DFT results

Compound, Space group, Method, Remark, Magnetic moment per atom [Bohr magnetons per atom]
F6FeLi2Rb, "R-3, no. 148", r²SCAN+U, the magnetic order is undecided, 0.50